{"formula": "reaction Rh(Me-amd)(CO)2* → Rh(Me-amd)(CO)* + CO* on Rh(111) precovered with 5.1 C2H5 per nm²", "case": "1.57 nm² cell, Me-amd: N,N'-dimethylacetamidinate", "xc": "rev-vdW-DF2", "remark": "this method missed its lab check on clean surfaces' barriers; a ligand is bound by another atom than usual", "activation barrier relative to the adsorbed reactant [eV]": 0.10}